Simulation summary

| compound | symmetry | method | remark | formation energy [eV per atom] |
|---|---|---|---|---|
| ZnCN2 (zinc cyanamide) | I-42d | LDA | - | -0.27 |
| Co4LaNb | F-43m | AM05 | doubtful: it includes the strain energy of another functional's geometry | 0.12 |
| C2Pd6Si | P-6 | PBEsol | - | 0.18 |
| TaO2 (tantalum dioxide) | I41/amd | PBEsol | - | -2.65 |